Simulation summary

compound	space group	system	method	remark	specific surface energy [J m-2]
Pt₅Ag	P4/mmm, no. 123	(110) slab, film 9.8 angstroms in thickness	DFT-LDA	doubtful: it includes the strain energy of another functional's geometry	2.28